Simulation summary

3C-SiC, B-for-Si substitution next to a B-for-Si substitution, 3C polytype, charge -1, spin 1/2, about Cs symmetry, nucleus: C with 1 B at 1.67 Å and 2 Si at 1.87 Å, with the most spin
functional: PBEsol on HSE06 geometries
A_iso(¹³C): 51.3 MHz
b(¹³C) (where A∥ = a + 2b): 44.1 MHz
∫(ρ↑ − ρ↓) dV over the atom's Voronoi cell: 0.491 electrons